DFT results

gallium sesquiselenide (R$\bar{3}$) was studied in PBEsol, where its density of states within about 0.2 eV of the Fermi level equals 0.146 states/eV per atom.
MnNi$_7$ (Cmmm) was studied in optPBE-vdW, where its density of states within about 0.2 eV of the Fermi level equals 1.367 states/eV per atom, its spin polarisation near the Fermi level equals -43.13 % and its largest spin moment on one atom equals 3.095 μB.
Mo$_4$CrMn$_3$ (P4/mmm) (biaxially strained by +1% in the (001) plane) was studied in r2SCAN (remark: doubtful), where its density of states within about 0.2 eV of the Fermi level equals 0.914 states/eV per atom, its spin polarisation near the Fermi level equals 41.61 %, its largest spin moment on one atom equals 2.856 μB, its energy relative to the unstrained cell equals 1.756 meV/atom and its mean in-plane stress, positive in tension equals 2.078 GPa.
Within SOGGA, CdRhTe (F$\bar{4}$3m) is found to have a density of states within about 0.2 eV of the Fermi level of 0.541 states/eV per atom, a mean Fermi velocity of 5.723 10⁵ m/s, a shear modulus (Hill average) of 21.44 GPa, a Young's modulus (Hill average) of 60.55 GPa, an elastic constant C11 of 151.4 GPa and an elastic constant C12 of 95.83 GPa.
TaRhCoPt (Pmmm) was studied in LDA (VWN), where its density of states within about 0.2 eV of the Fermi level equals 0.760 states/eV per atom, its mean Fermi velocity equals 2.823 10⁵ m/s, its spin polarisation near the Fermi level equals -1.80 % and its largest spin moment on one atom equals 0.222 μB.
AuCu$_2$Sn$_4$ (C2/m) was studied in HISS, where its density of states within about 0.2 eV of the Fermi level equals 0.309 states/eV per atom.
TiVCSi (P-3m1) (-0.8% uniaxial strain along [0001]) was studied in HSE06, where its density of states within about 0.2 eV of the Fermi level equals 0.298 states/eV per atom, its energy relative to the unstrained cell equals 0.825 meV/atom and its uniaxial stress, positive in tension equals -2.712 GPa.
AlPt (P4/mmm) was studied in PBEsol, where its density of states within about 0.2 eV of the Fermi level equals 0.332 states/eV per atom and its mean Fermi velocity equals 10.12 10⁵ m/s.
SrCaPt$_4$Sb$_4$ (P4mm) (biaxially strained by +3% in the (001) plane) was studied in r2SCAN (remark: doubtful), where its density of states within about 0.2 eV of the Fermi level equals 0.503 states/eV per atom and its energy relative to the unstrained cell equals 10.74 meV/atom.
Within LDA, Pt$_2$Al$_3$ (P6$_3$/mmc) (under 9 GPa) is found to have a density of states within about 0.2 eV of the Fermi level of 0.383 states/eV per atom.
Within optB88-vdW, Mn$_5$Pt (P$\bar{6}$2m) (keeping the Mn$_5$Ni lattice) is found to have a density of states within about 0.2 eV of the Fermi level of 1.190 states/eV per atom.
Within r2SCAN, Ag2CuAlS4 (I-4) is found to have a density of states within about 0.2 eV of the Fermi level of 0.796 states/eV per atom.
Within PBEsol, CoPtNi$_2$Al$_4$ (P4mm) is found to have a density of states within about 0.2 eV of the Fermi level of 0.423 states/eV per atom, a spin polarisation near the Fermi level of 11.97 %, a largest spin moment on one atom of 0.429 μB, a magnetocrystalline anisotropy (positive for an easy axis) of 0.000 meV/atom, a magnetocrystalline anisotropy per volume (positive for an easy axis) of 0.001 MJ/m³ and an orbital moment of the most magnetic element of 0.017 μB.
Within EV93, Cr$_5$Fe (Cmmm) is found to have a density of states within about 0.2 eV of the Fermi level of 0.885 states/eV per atom, a spin polarisation near the Fermi level of 21.95 % and a largest spin moment on one atom of 2.182 μB.
Ti$_2$Ag$_5$ (R$\bar{3}$m) was studied in TASK, where its density of states within about 0.2 eV of the Fermi level equals 0.481 states/eV per atom.
Hf5WZn2 (I4/mmm) was studied in HSE06, where its density of states within about 0.2 eV of the Fermi level equals 0.608 states/eV per atom.
Within optB88-vdW, WSnSe$_4$ (Cm) is found to have a density of states within about 0.2 eV of the Fermi level of 0.398 states/eV per atom.
Within HSE12s, BaYBi (I4/mmm) is found to have a density of states within about 0.2 eV of the Fermi level of 0.985 states/eV per atom.
Hf2TiWC4 (C2/m) was studied in PBEsol, where its density of states within about 0.2 eV of the Fermi level equals 0.302 states/eV per atom.
Within r2SCAN, GeSb2Te4 (R-3m) is found to have a density of states within about 0.2 eV of the Fermi level of 0.327 states/eV per atom.
Fe3Al (I4/mmm) was studied in vdW-DF-cx, where its density of states within about 0.2 eV of the Fermi level equals 0.906 states/eV per atom, its spin polarisation near the Fermi level equals -39.57 % and its largest spin moment on one atom equals 2.332 μB. As measured, Fe3Al (phase not stated) has an ordered moment of 2.18 μB (for Fe, 0 K, site D).
Ga$_3$AlN$_2$As$_2$ (Pm) ((001) biaxial strain, ε$_∥$ = +2%, ε$_⊥$ = 0) was studied in MS0, where its density of states within about 0.2 eV of the Fermi level equals 0.022 states/eV per atom.
Mg$_4$Au$_3$Ga (R$\bar{3}$m) was studied in r2SCAN+rVV10, where its density of states within about 0.2 eV of the Fermi level equals 0.269 states/eV per atom.
anti-CdI2-type Ti2O (P-3m1) was studied in LDA+U, where its density of states within about 0.2 eV of the Fermi level equals 0.359 states/eV per atom and its mean Fermi velocity equals 3.782 10⁵ m/s.